{"formula": "reduced-density amorphous InGaZnO4 (ρ = 4.75 g cm⁻³)", "case": "In atom (neighbours O at 2.05, 2.07, 2.09 and 2.10 Å; nearest metal Ga at 3.17 Å; 4.37 Å from the defect) at an O vacancy (charge +1; the missing O was bonded to 1 In and 2 Ga; nearest metals In at 1.7 Å, Ga at 1.8 Å, Ga at 2.3 Å, Ga at 3.2 Å and Ga at 3.6 Å)", "xc": "HSE06 on r2SCAN geometries", "remark": "not checked against measurements; a learned potential made the glass; this method's Ga and In couplings were 30 to 70% too small in two measured radicals; the isotropic part lacks core polarization; this form is never the stable one in HSE06", "¹¹⁵In isotropic hyperfine coupling constant [MHz]": 61.4, "¹¹⁵In HFCC (smallest-magnitude principal component) [MHz]": 59.2, "middle eigenvalue of the In-115 hyperfine matrix (ordered by magnitude) [MHz]": 59.3, "¹¹⁵In A-tensor principal value (largest by absolute value) [MHz]": 65.6}